DFT results

PET-OMAD-S (machine-learned potential) predicts that InN₂Sc in I4₁/amd has a heat of formation of -0.91 eV/atom.